Simulation summary

According to r2SCAN+rVV10, a (100)-oriented cubic Lu4C3 surface in I-43d, No. 220 has an ionization energy (IE) calculated with a semilocal XC functional of 3.31 eV and a CBM depth below vacuum (semi-local functional) of 2.59 eV.
According to r2SCAN, K2Na13 in P42/mnm has a net spin moment of 0.00 μB per atom.
According to r2SCANh, monoclinic Mg2Ag3AsO6 in C2/m, No. 12 has a net spin moment of 0.00 μB per atom.
According to r2SCAN, hexagonal Ti2HfScN4 in P63mc, No. 186 has an atomic volume of 10.4 Å3/atom.
According to r2SCAN, the (01-11) surface of Ni2Al2Si in P-3m1 (no spin) has a γ_surf of 1.59 J m-2.
At the r2SCAN+rVV10 level, Ba40RuBi16O15 in I4mm shows a net spin moment of 0.00 μB per atom.
At the HSE06 level, hexagonal AlTe (aluminium monotelluride) in P63/mmc, No. 194 shows a calculated electronic band gap of 1.48 eV.
At the G0W0@r2SCAN (with r2SCAN's spin-orbit coupling added) level, monoclinic Al2GaSe3 in C2/m, No. 12 shows a calculated direct bandgap E_g,dir (G0W0 with SOC) of 3.14 eV and a calculated energy of the minimum direct gap above E_g in G₀W₀ with SO coupling of 0.12 eV.
At the r2SCAN level, hexagonal MoMn2N3 in P63/mmc, No. 194 shows an atomic volume of 9.7 Å3/atom.
According to r2SCAN, tetragonal ordered GeTe0.4S1.6 in P-4, No. 81 has a net spin moment of 0.00 μB per atom.
At the r2SCAN+rVV10 level, orthorhombic Cs2UO4 (caesium uranate) in Cmmm, No. 65 shows a mass density of 6.37 g/cm^3, a ΔE vs. competing phases of 35 meV/atom and an atomisation energy per atom of 5.56 eV/atom. Measurements on Cs2UO4 (tetragonal, I4/mmm) find a density of 6.6 g/cm³ (298 K).
According to r2SCAN+rVV10, Mg3In2AlP3Se2S in Pmn21 has a mass density of 3.50 g/cm^3, a ΔE vs. competing phases of 49 meV/atom and an atomisation energy per atom of 3.76 eV/atom.
According to r2SCAN, monoclinic ordered Zr0.5Ti0.5O2 in P2/c, No. 13 has a formation enthalpy of -3.48 eV/atom. Experimentally, ZrTiO4 (Pbcn) has a formation enthalpy of -2024.1 kJ/mol, or -3.4964 eV/atom (298 K).
At the r2SCAN level, rhombohedral Pa3N4Te in R-3m, No. 166 shows a calculated minimum direct energy gap of 0.36 eV.
At the r2SCAN+rVV10 level, the (201) facet of orthorhombic Cs2WO4 (caesium tungstate) in Pnma, No. 62 shows a γ_surf of 0.37 J m-2.
According to r2SCAN+rVV10, a (321)-oriented tetragonal Ga4In4Zn5S17 surface in I-4, No. 82 has a γ_surf of 0.73 J m-2.
At the r2SCAN+rVV10 level, rhombohedral W3Te3Se in R-3, No. 148 shows an atomic volume of 24.9 Å3/atom.
At the r2SCANh level, orthorhombic Zr3O3N2 in Cmcm, No. 63 shows an atomic volume of 14.2 Å3/atom.
At the r2SCAN+rVV10 level, a (211)-oriented tetragonal Be5Cu9AgSi5Te20 surface in I-4, No. 82 (remark: may be polar) shows a γ_surf of 0.62 J m-2.
According to the study of a defect (r2SCAN, along one configuration coordinate), a Ge-on-As substitution in tetragonal Ga2MgSiAs4 in I-42m, No. 121 has a Huang–Rhys parameter S of the defect center of 10.0 and an acceptor-related photoluminescence bandwidth (room temperature) of 0.30 eV.
At the HSE06 level, TlLaSe2 in P63/mmc shows a calculated electronic band gap of 2.30 eV.
At the r2SCAN level, monoclinic Na6VO8 in P21/m, No. 11 (remark: the magnetic order is undecided) shows a net spin moment of 0.07 μB per atom.
At the HSEsol level, orthorhombic Al2MgGeN4 in Cmmm, No. 65 shows a calculated minimum direct energy gap of 4.78 eV, a calculated fundamental gap including spin–orbit effects of 4.41 eV, a mass density of 4.99 g/cm^3 and a ΔE vs. competing phases of 198 meV/atom.
According to r2SCAN+rVV10, hexagonal MoTa3S8 in P63/mmc, No. 194 has a mass density of 6.50 g/cm^3, a ΔE vs. competing phases of 8 meV/atom, an atomisation energy per atom of 5.79 eV/atom and a D(E_F) of 0.18 per eV per atom.